Computed values

According to r2SCAN+rVV10//rev-vdW-DF2, the reaction Al(CH3)3* → Al(CH3)2* + CH3* on Al-terminated RuAl(100) precovered with 2.5 acac per nm² (1.61 nm² cell, acac: acetylacetonate) (remark: the same calculation in rev-vdW-DF2 missed its lab check on clean surfaces' barriers; it binds differently on the clean surface; the clean surface's cell may differ in width) has a transition-state energy relative to that on the clean surface, both referenced to the gas phase of 0.43 eV.